DFT results

r²SCAN+rVV10 gives C16H12FNO3 (space group P-1) an energy above hull of 240 meV/atom, a cohesive energy of 5.26 eV/atom and a density of 1.52 g/cm³.

r²SCAN gives KInTi2O6 (space group C2/c) a hole mass (along c) of 4.2 m_e, a hole mass (along b) of 7.6 m_e and a hole mass (normal to the bc plane) of 14 m_e.